* gas-phase reaction MnCp(CO)2(CNMe) → MnCp(CO)(CNMe) + CO, CNMe: methyl isocyanide: r2SCAN-D4//PBE0-D3(BJ) (remark: this method missed its lab check) BDE at 298 K 230.1 kJ/mol
* the gas-phase reaction AsMe2(NiPr2) → AsMe2 + NiPr2: ωB97M(2)//PBE0-D3(BJ) (remark: not checked against measurements) BDE at 298 K 239.9 kJ/mol
* the gas-phase reaction RhH(PF3)4 → RhH(PF3)3 + PF3: CCSD(T)//PBE0-D3(BJ) (remark: not checked against measurements) BDE at 298 K 130.8 kJ/mol
* the gas-phase reaction MgCp(NHMe) → MgCp + NHMe: ωB97M(2)//PBE0-D3(BJ) (remark: not checked against measurements) BDE at 298 K 300.8 kJ/mol
* gas-phase reaction ZnMe(SiMe3) → ZnMe + SiMe3: ωB97M-V//PBE0-D3(BJ) BDE at 298 K 285.9 kJ/mol, reaction Gibbs free energy at 298 K and 1 bar 240 kJ/mol, reaction Gibbs free energy at 500 K and 1 bar 206 kJ/mol, reaction Gibbs free energy at 700 K and 1 bar 174 kJ/mol
* gas-phase reaction TeCl(OMe) → TeCl + OMe: ωB97M-V//PBE0-D3(BJ) (remark: not checked against measurements; spin-orbit coupling is treated only roughly) BDE at 298 K 209.8 kJ/mol, reaction Gibbs free energy at 298 K and 1 bar 167 kJ/mol, reaction Gibbs free energy at 500 K and 1 bar 137 kJ/mol, reaction Gibbs free energy at 700 K and 1 bar 108 kJ/mol
* gas-phase reaction SnMe3(nPr) → SnMe3 + nPr: ωB97M-V//PBE0-D3(BJ) BDE at 298 K 277.7 kJ/mol, reaction Gibbs free energy at 298 K and 1 bar 223 kJ/mol, reaction Gibbs free energy at 500 K and 1 bar 184 kJ/mol, reaction Gibbs free energy at 700 K and 1 bar 145 kJ/mol
* gas-phase reaction TaF4Br → TaF3Br + F: ωB97M(2)//PBE0-D3(BJ) BDE at 298 K 565.8 kJ/mol
* the gas-phase reaction ZnMeF → ZnMe + F: r2SCAN-D4//PBE0-D3(BJ) BDE at 298 K 534.4 kJ/mol
* gas-phase reaction BeEt2 → BeEt + Et: ωB97M-V//PBE0-D3(BJ) (remark: not checked against measurements) BDE at 298 K 373.4 kJ/mol, reaction Gibbs free energy at 298 K and 1 bar 321 kJ/mol, reaction Gibbs free energy at 500 K and 1 bar 284 kJ/mol, reaction Gibbs free energy at 700 K and 1 bar 247 kJ/mol
* gas-phase reaction AlCl2(NEtMe) → AlCl(NEtMe) + Cl: ωB97M(2)//PBE0-D3(BJ) (remark: not checked against measurements) BDE at 298 K 494.5 kJ/mol
* the gas-phase reaction CuCl(PH3) → CuCl + PH3: CCSD(T)//PBE0-D3(BJ) BDE at 298 K 178.1 kJ/mol
* gas-phase reaction BH2Et → BH2 + Et: PBE0-D3(BJ) (remark: not checked against measurements) BDE at 298 K 417.3 kJ/mol, entropy of reaction, ΔS$_{rxn}$ (T = 298 K, P = 1 bar) 168 J/(mol K)
* gas-phase reaction Ga(NMe2)2 → Ga(NMe2) + NMe2: CCSD(T)//PBE0-D3(BJ) (remark: not checked against measurements) BDE at 298 K 100.7 kJ/mol
* gas-phase reaction Ti(NEtMe)(OMe)3 → Ti(NEtMe)(OMe)2 + OMe: PBE0-D3(BJ) (remark: not checked against measurements) BDE at 298 K 378.0 kJ/mol, entropy of reaction, ΔS$_{rxn}$ (T = 298 K, P = 1 bar) 160 J/(mol K)
* gas-phase reaction Ga(hfac) → Ga + hfac, hfac: hexafluoroacetylacetonato: r2SCAN-D4//PBE0-D3(BJ) (remark: not checked against measurements) BDE at 298 K 445.4 kJ/mol